Computed values

ordered In0.5Ga0.5AlO3 (R3, No. 146) by rSCAN (remark: doubtful: it includes the strain energy of another functional's geometry) => mixing enthalpy with respect to R3c GaAlO$_3$ and R3c InAlO$_3$ 17.86 meV/atom